First-principles data

[r²SCAN] clinoenstatite (MgO3Si) [P2_1/c], (010) surface plane, terminated by a half layer of O over MgO: outward displacement of the outermost O atoms relative to the slab centre = 0.05 Å